WSnS4 (Cm), sheet, 4 layers by rMS-RPBEl → density of states N(E) averaged over approximately EF ± 0.2 eV 0.286 states/eV per atom